[r2SCAN meta-GGA] orthorhombic Mg6In5Bi intermetallic (Immm, orthorhombic): distance between the nearest magnesium and indium atoms = 3.09 Å, distance between the nearest magnesium and bismuth atoms = 3.20 Å
[r2SCAN meta-GGA] orthorhombic La2PdAu intermetallic (Amm2, orthorhombic): distance between the nearest palladium and gold atoms = 3.07 Å, distance between the nearest lanthanum and palladium atoms = 3.14 Å
[r2SCAN+rVV10] C7H14ClN10O6Pr (P-1): distance between the nearest oxygen and hydrogen atoms = 0.98 Å, distance between the nearest nitrogen and hydrogen atoms = 1.02 Å, distance between the nearest carbon and hydrogen atoms = 1.08 Å, distance between the nearest carbon and oxygen atoms = 1.25 Å, dNN(N–N) = 1.28 Å, distance between the nearest carbon and nitrogen atoms = 1.33 Å
[r2SCAN meta-GGA] hexagonal Y6Ir5Al7 intermetallic (P63/mcm, hexagonal): distance between the nearest iridium and aluminum atoms = 2.65 Å, distance between the nearest yttrium and iridium atoms = 2.98 Å
[r2SCAN+rVV10] orthorhombic Rb5SbO4Cl2 (Amm2, orthorhombic): distance between the nearest antimony and oxygen atoms = 1.89 Å, distance between the nearest rubidium and oxygen atoms = 2.80 Å, distance between the nearest rubidium and chlorine atoms = 3.13 Å
[r2SCAN meta-GGA] tetragonal FeCo6 intermetallic (I4/mmm, tetragonal): dNN(Co–Co) = 2.42 Å, distance between the nearest iron and cobalt atoms = 2.44 Å
[r2SCAN meta-GGA] tetragonal SrCa2AlO (strontium calcium aluminum oxide) (P4/mmm, tetragonal): distance between the nearest calcium and oxygen atoms = 2.41 Å, distance between the nearest strontium and oxygen atoms = 2.61 Å, distance between the nearest strontium and aluminum atoms = 3.40 Å
[r2SCAN meta-GGA] triclinic Nb2Ti2EuNa3O12 (P1, triclinic): distance between the nearest titanium and oxygen atoms = 1.82 Å, distance between the nearest niobium and oxygen atoms = 1.85 Å, distance between the nearest sodium and oxygen atoms = 2.30 Å, distance between the nearest europium and oxygen atoms = 2.33 Å